formula & space group & case & functional & smallest ħω of the three localized B modes in a rigid host lattice [meV] & B LVM energy (middle of 3 modes, fixed host) [meV] & energy of the highest of the three local vibrational modes of B in a frozen host lattice [meV] \\
\hline
V$_2$N (divanadium nitride) & P$\bar{3}$1m & B bound to the N vacancy, the lowest of the inequivalent N sites, B next to 6 V & r²SCAN & 85 & 89 & 89 \\